DFT results

DFT (PBEsol) gives WTiV<sub>2</sub>Si<sub>4</sub> [Pmm2] (-2.25% biaxial strain in the (100) plane, other dimensions held) (remark: doubtful) an energy relative to the unstrained cell of 18.95 meV/atom.